Simulation summary

optPBE-vdW run on ZrSe3 (zirconium triselenide) [P21/m], +2% uniaxial strain along [010] finished: energy relative to the unstrained structure = 3.290 meV per atom, tension-positive uniaxial stress = 2.091 GPa
TM run on TaNb5S6 [P-31m], +3% biaxial strain in the (0001) plane (remark: doubtful) finished: energy relative to the unstrained structure = 23.09 meV per atom
DFT-PBEsol run on AgSn2 [Fm-3m], -0.8% biaxial strain in the (111) plane finished: energy relative to the unstrained structure = 0.348 meV per atom, mean in-plane stress σ_∥ (positive = tensile) = 0.057 GPa
DFT-r2SCAN run on InGaPSb [P3m1], +2.25% shear strain between [0001] and [1-100] finished: energy relative to the unstrained structure = 1.126 meV per atom, shear stress τ = 0.588 GPa
DFT (LDA) run on PbS2 [I4/mcm], +1.2% uniaxial strain along [100] finished: energy relative to the unstrained structure = 0.392 meV per atom, tension-positive uniaxial stress = 0.478 GPa
MACE-MPA-0+D3(BJ) (machine-learned potential) run on CuAlS2 (copper aluminum disulfide) [P63/mmc], +1.2% uniaxial strain along [11-20] finished: energy relative to the unstrained structure = 0.743 meV per atom, tension-positive uniaxial stress = 1.101 GPa
PET-OMat-S (machine-learned potential) run on ZnO [R3m], +1.5% uniaxial strain along [0001] finished: energy relative to the unstrained structure = 1.262 meV per atom, tension-positive uniaxial stress = 2.268 GPa
r2SCAN+D4 run on SiC [P42/mnm], -2% uniaxial strain along [100] finished: energy relative to the unstrained structure = 4.700 meV per atom, tension-positive uniaxial stress = -6.784 GPa
DFT-r2SCAN run on Na2Ga2OSe3 [C2], +1% uniaxial strain along [010] finished: energy relative to the unstrained structure = 0.302 meV per atom, tension-positive uniaxial stress = 0.435 GPa
DFT-PBEsol run on Y2S2Se [Immm], +2.25% shear strain between [010] and [100] finished: energy relative to the unstrained structure = 1.120 meV per atom, shear stress τ = 0.597 GPa
PET-OMat-S (machine-learned potential) run on Al4C2SSe [I-4], +3.6% shear strain between [100] and [001] finished: energy relative to the unstrained structure = 5.929 meV per atom, shear stress τ = 3.261 GPa
MACE-MPA-0 (machine-learned potential) run on NbFe2In [Fm-3m], -1% biaxial strain in the (110) plane finished: energy relative to the unstrained structure = 2.957 meV per atom, mean in-plane stress σ_∥ (positive = tensile) = -3.258 GPa